Calculated properties

c-boron monophosphide, Mg_B center; r²SCAN with HSE06 band edges (remark: a further charge may be stable; this method missed its lab check); most positive thermodynamically stable charge state 0.00 e; lowest stable charge state -1 e
diamond cubic elemental silicon, nearest-neighbor S_Si–S_Si pair, charge 0, atom: Si with 1 S at 2.30 Å and 3 Si at 2.33 to 2.35 Å, 2.3 Å from the defect; PBEsol ΔSCF on r²SCAN geometries (remark: such values missed their lab check; one k-point can split like atoms by about 0.3 eV; the frozen core may make Si's shifts 10 to 20% too large; less sure, as charge may have moved towards the hole); Si 2p core-level binding energy shift from the defect-free crystal 0.37 eV
surface reaction cyclo[C(CH2)CHCHCHCH](ads) → cyclo[C(CH2)CCHCHCH](ads) + H(ads) on ScSi(010) with Sc/Si termination (cell with c < a < b); RPBE//rev-vdW-DF2; activation energy from the adsorbed reactant 1.77 eV; transition-state energy referenced to the vapor-phase reactant -0.27 eV
single iron adatom on a suspended pristine graphene membrane; HSE06+rVV10 on r²SCAN+rVV10 geometries (remark: not checked against measurements; assumes that the spin changes freely); activation energy for penetration of the sheet from the site where it lands 8.39 eV
inward diffusion of Si at the Al/Ni-terminated NiAl(110) surface, 1.4 Si atoms/nm², from its most stable site on the surface to that 2.15 to 4.3 Å deep; rev-vdW-DF2 + harmonic transition-state theory (remark: not checked against measurements); base-10 logarithm of the rate constant in s⁻¹ at 200 °C -30.0; base-10 logarithm of the rate constant in s⁻¹ at 300 °C -22.7; base-10 logarithm of the rate constant in s⁻¹ at 400 °C -17.5
hexagonal molybdenum monophosphide (P-6m2), freestanding 0.49 nm thick membrane with (11-20) surface orientation, made, 3 monolayers, 300 K, transport along [0001]; PBEsol on rescaled r²SCAN geometries (remark: not checked against measurements); conductance per unit width in the ballistic limit (Fermi energy shifted by -0.2 eV) 2.51 G₀/nm; conductance per unit width in the ballistic limit (Fermi energy shifted by -0.1 eV) 1.61 G₀/nm; conductance per unit width in the ballistic limit (Fermi energy shifted by +0.1 eV) 2.48 G₀/nm; conductance per unit width in the ballistic limit (Fermi energy shifted by +0.2 eV) 2.64 G₀/nm
the gas-phase oxidative addition IrCp(CO) + NH3 → IrH(NH2)Cp(CO); transition-state theory with Eckart tunneling on CCSD(T)//ωB97X-D3(BJ) (remark: the same calculation in ωB97M-V missed its lab check on rates; needs a change of spin, so may be far slower; overstated, as the saddle lies below the reactants; may be far slower at low pressure; strong spin-orbit coupling is left out; its basis overbinds saddles with such heavy atoms, so the barrier is probably too low); common logarithm of the limiting high-pressure second-order rate constant in cm³/(molecule·s) at 100 °C via the singlet pathway -9.3; common logarithm of the limiting high-pressure second-order rate constant in cm³/(molecule·s) at 200 °C via the singlet pathway -9.2; common logarithm of the limiting high-pressure second-order rate constant in cm³/(molecule·s) at 300 °C via the singlet pathway -9.3; common logarithm of the limiting high-pressure second-order rate constant in cm³/(molecule·s) at 400 °C via the singlet pathway -9.6
fluorinated bixbyite In2O3(111) slab with a bridging F surface density of 3.4 nm⁻², etch step *InF2 + HCl(g) → *InF2-Cl + H (on 1 O) (HCl splitting its H-Cl bond), 1.78 nm² supercell; r²SCAN+rVV10; zero-point energy correction to the reaction energy relative to the separated reactants 0.14 eV
reduced-density amorphous InGaZnO4 (ρ = 5.53 g cm⁻³), O atom (bonded to 3 In; 3.80 Å from the defect) at an O vacancy holding two H (charge +2; as one H on metal and a hydroxyl; the missing O was bonded to 1 In, 1 Ga and 1 Zn; nearest metals Zn at 1.9 Å, In at 2.1 Å, Ga at 2.7 Å, Zn at 3.4 Å and Zn at 3.4 Å); r2SCAN (remark: such values missed their lab check; a learned potential made the glass); C_Q (e²qQ/h) of ¹⁷O 4.41 MHz; ηQ 0.35
bare (111)-oriented iridium surface, C atom (bonded to 3 H and C) of intact adsorbed Pt(MeCp)Me3, 0.98 nm⁻² coverage; RPBE ΔSCF on r²SCAN+rVV10 geometries (remark: not checked against measurements); core-level C 1s binding-energy shift (relative to C bonded to 3 H and C in gaseous Pt(MeCp)Me3, after adding the adsorbate-free surface's work function) -0.72 eV
W (110), bare, reaction Mo(NtBu)2(NMe2)2 → Mo(NtBu)2(NMe2)* + NMe2* (Mo(NtBu)2(NMe2)2 = bis(tert-butylimido)bis(dimethylamido)molybdenum) at a full inhibitor layer of pyridine (bound by pyridine → C5H4N* + ½ H2; 4.7 per nm²), less one molecule per cell,, 1.48 nm² periodic slab, gas held at 10 Pa; transition-state theory on r²SCAN+rVV10 (remark: not checked against measurements; from a constrained structure, not a true saddle; the product can fall back, so it assumes a further step that takes 1 s; with estimated vibrations); log10(r_net / s⁻¹) per site at 150 °C, competing reactions neglected -27.9; log10(r_net / s⁻¹) per site at 250 °C, competing reactions neglected -24.9; log10(r_net / s⁻¹) per site at 350 °C, competing reactions neglected -24.0
gas-phase reaction Al(OtBu)3 → Al(OtBu)2 + OtBu; a collision-limit estimate on CCSD(T)//PBE0-D3(BJ) (remark: not checked against measurements); maximum possible log10 k∞ at 200 °C, k∞ in s⁻¹ -33.9; maximum possible log10 k∞ at 300 °C, k∞ in s⁻¹ -24.2; maximum possible log10 k∞ at 400 °C, k∞ in s⁻¹ -17.4
CH2CHCHC(a) → CHCHCHC(a) + H(a) on the Si-terminated (111) face of TiSi2, Strukturbericht C54; harmonic transition-state theory on r²SCAN+rVV10//rev-vdW-DF2 (remark: the same calculation in rev-vdW-DF2 missed its lab check on barriers; the surface itself rearranges); log10(k1/s⁻¹), forward step, T = 200 °C 5.6; log10(k1/s⁻¹), forward step, T = 300 °C 7.0; log10(k1/s⁻¹), forward step, T = 400 °C 8.0; base-10 logarithm of the per-site reverse rate constant in s⁻¹ at 300 °C and unit coverages 7.4
bare Mo(110), reaction MoO2(acac)2 → C10H13MoO6* + H* (by C-H scission; MoO2(acac)2 = bis(acetylacetonato)dioxomolybdenum) at a full inhibitor layer of acetic acid (bound by AcOH → C2H3O* + O* + ½ H2; 3.9 per nm²), less one molecule per cell,, 1.54 nm² cell; r²SCAN+rVV10 (remark: not checked against measurements; no path to this product was searched); reaction energy from the separated reactants to the adsorbed products -3.34 eV
the gas-phase dissociative ionization e⁻ + GeFI → GeF + I⁺ + 2 e⁻; CCSD(T)//ωB97X-D3(BJ) (remark: not checked against measurements); thermodynamic threshold energy at 0 K 13.06 eV
(111) SrO/BaO superlattice in the rock-salt structure, 1/1 cation-plane sequence, zero-stress R-3m monodomain, pseudocubic convention a ≤ b ≤ c, fixed-strain response at 0 K; LDA (remark: not checked against measurements); ⟨εs⟩ 33.7; out-of-plane static dielectric constant 32.5; static εr (E ∥ a) 33.7; static εr along b 33.7; c-axis static dielectric constant 33.7